Calculated properties

[r2SCAN disordered spins] MnCu5 in C2/m, transition: Curie: mean-field TC from the disordered local moment (DLM) state = 208 K